Computed values

Calculations on Ti_{Ga} in alpha-Ga2O3 (charge +1, no free-carrier scattering, 1e20 defects/cm³, averaged over directions) with PBEsol (partly with r2SCAN force constants) + T-matrix and Boltzmann transport (remark: the same calculation in r2SCAN missed its lab check on dopants that give free carriers) yield a lattice thermal conductivity at 300 K with defect scattering from the mass difference only of 15.1 W/(m K).

Calculations on Si3H8(ads) → SiH3SiH2SiH2(ads) + H(ads) on TiSi2(111) (C54 phase, Si termination, Si precoverage 8.8 nm⁻²) (1.36 nm² cell) with r2SCAN+rVV10//rev-vdW-DF2 (remark: the same calculation in rev-vdW-DF2 missed its lab check on clean surfaces' barriers; it binds differently on the clean surface) yield a ΔEa,app (covered − clean), with gas-phase reference states of 1.01 eV.

Calculations on the CCl2⁻ + CCl2 channel of DEA to gaseous C2Cl4 (parent molecule: tetrachloroethylene) with ωB97M-V//ωB97X-D3(BJ) (remark: not checked against measurements) yield a thermochemical threshold Eth(0 K) of 3.31 eV.

With CCSD(T)//ωB97X-D3(BJ), we obtain for the dissociation of an isolated SnBr2I molecule into SnBr2 and I⁻ upon capture of a free electron (remark: not checked against measurements) a thermochemical threshold Eth(0 K) of -2.16 eV.

Calculations on NO adsorbed on the Rh (211) facet with rev-vdW-DF2 yield a smallest bond length between N of the adsorbate and Rh of the surface of 1.93 Å and an adsorbate N–O bond length of 1.19 Å.

With ωB97M-V//ωB97X-D3(BJ), we obtain for gaseous SiMe4 (name: tetramethylsilane) an energy of the relaxed cation relative to the cation at the neutral geometry of -1.00 eV.

Calculations on amorphous indium zinc oxide (In:Zn = 2:1 in atomic ratio) with interstitial chlorine (at a site where it rests at charge -1 as a chloride ion, with Cl bonded to In at 2.60 Å, In at 2.81 Å, In at 2.86 Å, In at 2.86 Å, Fermi level at the conduction band minimum, against ½Cl2) with HISS (remark: a learned potential made the glass; not checked against measurements; one site in one model) yield a ΔEf (charge -1) of -1.34 eV.

With PBEsol, we obtain for w-AlN:Lu with Lu at 16.7% of cation sites ((0001) film at +2% biaxial strain, one quasi-random Al40Lu8N48 cell) (remark: not checked against measurements) a longitudinal sound velocity v33^D of 7.68 km/s.